Simulation summary

Compound; Symmetry; Case; Functional; Magnetic moment per atom [μB per atom]
tetragonal Al3CoPtRu; P4mm; -; DFT (PBEsol); 0.04
tetragonal MgNi5Sn; P4/mmm; on the lattice of MgPd5Sn; DFT (PBEsol); 0.17